Formula  Space group  Case  Theory  Remark  FWHM at 0 K of the luminescence from hole capture by a centre of charge -4 [eV]
monoclinic HfO2  P21/c  vacancy of Hf, net spin 1 μB at charge -3 and 0 μB at charge -4  HISS  one charge is never the lowest (negative U); the host also self-traps holes; such values missed their lab check  0.54